CaVSi2O6 (space group C2/c), element: V / PBEsol+U+V / mean U by linear response 6.54 eV / mean V to the ligands by linear response 1.11 eV / d share of the valence-band top by PBEsol+U+V 73 %
Ca7Mn8Si17O48 (space group No. 1), element: Mn / PBEsol+U+V / mean U by linear response 6.63 eV / mean V to the ligands by linear response 0.95 eV / d share of the valence-band top by PBEsol+U+V 1 %
CaLa2Co2Si3O12 (space group No. 142), element: Co / PBEsol+U+V / mean U by linear response 7.64 eV / mean V to the ligands by linear response 0.84 eV / d share of the valence-band top by PBEsol+U+V 9 %